DFT results

Within r2SCAN on HSE06 geometries, Y on Hf's site next to a vacancy of O in HfO2 in Pca21 (charge +2, spin 1/2, on the O site with 3 Hf at a mean 2.10 Å, about C1 symmetry, nucleus: O with 3 Hf at 2.11 to 2.17 Å and 1 Y at 2.82 Å, 2.63 Å from the atom with the most spin) (remark: the electron may be partly the host's own; in a test radical the isotropic part was over 25% off the all-electron value) is found to have an isotropic ¹⁷O hyperfine constant A_iso of -9.97 MHz and a ¹⁷O anisotropic HFCC A_aniso (A∥ = A_iso + 2A_aniso) of -6.90 MHz.
B on Si's site next to P on Si's site in HfSiO4 in I41/amd (charge -1, spin 1/2, about C1 symmetry, nucleus: O with 1 P at 1.68 Å and 2 Hf at 2.11 to 2.18 Å, 1.68 Å from the atom with the most spin) was studied in r2SCAN on HSE06 geometries (remark: this charge is never the stable one; in a test radical the isotropic part was over 25% off the all-electron value), where its isotropic ¹⁷O hyperfine constant A_iso equals -154 MHz and its ¹⁷O anisotropic HFCC A_aniso (A∥ = A_iso + 2A_aniso) equals -27.1 MHz.